Calculated properties

HSE06 hybrid DFT predicts that strontium nickel niobate (#164) has a calculated band gap of 3.97 eV. HSE06 hybrid DFT predicts that AlPd$_2$Hf (#194) has a calculated band gap of 0.00 eV. Experiment gives AlPd2Hf (L2_1, Fm-3m) a band gap of 0 eV (a metal, no gap). HSE06 hybrid DFT gives SrBaGeAs$_2$ (#4) a calculated band gap of 1.00 eV. r2SCAN meta-GGA predicts that a two-dimensional structure of ordered MoSSe$_{0.5}$Te$_{0.5}$ (+0.8% biaxial strain in its plane) has a calculated band gap of 1.32 eV. DFT (PBEsol) predicts that scandium disilicide (#63) (on the lattice of ScGe2) has a calculated band gap of 0.00 eV. SG4 predicts that Cs$_6$TeSO$_8$F$_2$ (#216) (+3% biaxial strain in the (111) plane) has a calculated band gap of 2.28 eV. DFT (PBEsol) predicts that WSe$_3$O$_{12}$ (#5) (+2% uniaxial strain along [001]) has a calculated band gap of 0.00 eV. r2SCAN+D3(BJ)-ATM gives C$_{16}$H$_8$Br$_8$GaS$_4$Se$_8$ (#15) (+1% uniaxial strain along [001], other dimensions held) a calculated band gap of 0.00 eV. DFT (PBEsol) gives Cu$_2$NiCo$_3$ (#99) (-0.5% biaxial strain in the (001) plane) a calculated band gap of 0.00 eV. DFT (PBEsol) predicts that Cu$_2$AgO$_4$ (#2) (P-1 order with 50% unlike pairs) has a calculated band gap of 0.00 eV. HSE06 hybrid DFT gives Ag2CuPO4 (P1) (+1.6% uniaxial strain along [001], other dimensions held) a calculated band gap of 1.74 eV. HSE06 hybrid DFT gives Mg2As2O7 (P-1) a calculated band gap of 5.26 eV. LAK gives Bi$_2$Ge$_3$O$_9$ (#176) (-3.6% biaxial strain in the (11-20) plane) a calculated band gap of 3.83 eV. HSE06 hybrid DFT predicts that Ga$_2$Rh$_3$Ca (#191) has a calculated band gap of 0.00 eV. HSE06 hybrid DFT gives Ga$_2$Ca$_2$O$_5$ (#46) (-1% biaxial strain in the (001) plane) a calculated band gap of 4.15 eV. LDA+U gives C$_{32}$H$_{22}$CuN$_8$O$_4$S$_4$ (#1) a calculated band gap of 0.34 eV.